* bare (001) surface of monoclinic HfO2, Al atom (bonded to O and 2 C, and to O of the surface) of intact adsorbed AlMe2(OiPr), adsorbate coverage of 0.95 per nm²: r²SCAN on r²SCAN+rVV10 geometries (remark: the surface is metastable, as it has a lower form; at best metastable, as a reacted form is lower; a bond of the surface opens) Bader charge of Al (ground state) 2.37 e, Bader charge of Al (with the core hole, counting its charge) 2.57 e, adsorbate's gain of Bader electrons with the core hole (which overstates the charge transfer) 0.22